Formula & System & Method & Remark & Length of the As-H bond before it breaks [Å] \\
\hline
otherwise clean AlAs(001)-c(4×4)β & reaction H* → H(g) (desorption of a radical) at a surface As atom, a neighbouring As bears nothing, the dimer is the middle one of its block, 1.28 nm² cell & r2SCAN+rVV10 & includes a rearrangement of the surface; the surface rearranged as it relaxed & 1.53 \\